At the DFT-r2SCAN level, intermetallic YRh4Ag (F-43m, cubic) (remark: metallic, and in good metals electrons carry most of the heat) shows a bulk over shear modulus of 2.82, a longitudinal sound speed of 5.05 km/s, a transverse sound speed of 2.48 km/s, a mean sound speed of 2.79 km/s, a Debye temperature of 325 K and a minimum lattice thermal conductivity of 0.85 W/(m K).

At the DFT-r2SCAN level, TiBaTeO6 (P-31c, trigonal) shows a bulk over shear modulus of 2.36, a longitudinal sound speed of 5.53 km/s, a transverse sound speed of 2.88 km/s, a mean sound speed of 3.22 km/s, a Debye temperature of 388 K and a minimum lattice thermal conductivity of 1.0 W/(m K).